Simulation summary

PBE+D3(BJ) run on SnGeSi6O16 in C2, no. 5, under biaxial strain of +2% in the (010) plane, other dimensions fixed finished: electron band mass = 0.81 mₑ